DFT results

With r2SCAN+rVV10, we obtain for layered hexagonal AlN alloyed with La (16.7% of the cation sublattice), flat layers imposed (epitaxial constraint: wurtzite-phase (0001), biaxial strain +3%, single quasirandom configuration, Al40La8N48) an Al effective coordination number of 3.7, an average length of bonds to Al of 1.893 Å, a La effective coordination number of 4.4, an average length of bonds to La of 2.346 Å, a N effective coordination number of 3.2 and an average length of bonds to N of 1.892 Å.
With transition-state theory on rev-vdW-DF2//r2SCAN+rVV10, we obtain for the reaction O-H* + AlMe3 → O-AlMe2* + CH4 (AlMe3 = trimethylaluminium) on TiN(111), with a full layer of O in the places of the next N, and H on one O in three (0.93 nm² cell, gas at 10 Pa) (remark: this method missed its lab check on sticking probabilities) a log10 of the net turnover frequency in s⁻¹ at 150 °C, neglecting competing reactions of 4.5, a log10 of the net turnover frequency in s⁻¹ at 250 °C, neglecting competing reactions of 4.4, a log10 of the net turnover frequency in s⁻¹ at 350 °C, neglecting competing reactions of 4.4 and a log10 of the net turnover frequency in s⁻¹ at 450 °C, neglecting competing reactions of 4.4.